First-principles data

Task: estimate the GW (G0W0 from PBE) result for Ga3P2As (P3m1) ((0001)-plane biaxial strain: +1.6%).
Answer: calculated smallest valence-to-conduction band gap at the same k-point 1.574 eV

Q: What does PBE+D3(BJ) give for SnSSe (P2_1/m) ((100)-plane biaxial strain: +0.8%)?
A: The V/N is 24.2 A^3/atom.

Q: What does r²SCAN give for Ba3Ti2SnO9 (Cmmm) (under uniaxial strain of +1.2% in the [100] direction)?
A: The V/N is 13.3 A^3/atom.

Q: What does PBE give for YbSi (Cmcm) (+2% biaxial strain in the (100) plane)?
A: The average of the two in-plane principal stresses (tension taken as positive) is 2.145 GPa.

Q: What does PET-OMat-S (machine-learned potential) give for SiGe (P3m1)?
A: The V/N is 22.0 A^3/atom.

Task: estimate the PBE result for an isolated sheet of Sn2GeMgO4 (uniaxial strain of +1.6% parallel to the shortest primitive vector) (remark: doubtful).
Answer: E_vac − E_CBM 2.13 eV

Q: What does PBE give for SnGeO4 (Cmmm) ((001)-plane biaxial strain: +1%)?
A: The V/N is 11.3 A^3/atom.

Q: What does PBEsol give for BaCuGaP2 (I-4m2) (under uniaxial strain of -1% in the [100] direction) (remark: doubtful)?
A: The near-Fermi-level density of states (DOS, window half-width ≈ 0.2 eV) is 0.109 states/eV per atom and the σ (uniaxial, tension positive) is -1.226 GPa.

Q: What does PBEsol give for Nd2AlGaO6 (R-3) ((0001)-plane biaxial strain: +1.5%)?
A: The near-Fermi-level density of states (DOS, window half-width ≈ 0.2 eV) is 1.484 states/eV per atom, the spin polarization ratio near the Fermi energy is 100 %, the largest single-site spin moment (m_max) is 2.842 μ_B, the strain energy is 26.58 meV atom⁻¹ and the average of the two in-plane principal stresses (tension taken as positive) is 6.276 GPa.

Q: What does PW91 give for MgCdHg2Se4 (Pmm2) (remark: doubtful: it includes the strain energy of another functional's geometry)?
A: The enthalpy of formation is -0.56 eV atom⁻¹.

Q: What does r²SCAN give for NbC (F-43m) (uniaxially strained by +1.5% along [111], zero transverse strain)?
A: The near-Fermi-level density of states (DOS, window half-width ≈ 0.2 eV) is 0.453 states/eV per atom, the avg. Fermi velocity v_F is 5.733 10⁵ m/s, the strain energy is 3.088 meV atom⁻¹ and the σ (uniaxial, tension positive) is 4.758 GPa.

Task: estimate the PET-OMat-S (machine-learned potential) result for MnFe2Co2Ni7 (Pmmm).
Answer: enthalpy of formation -0.07 eV atom⁻¹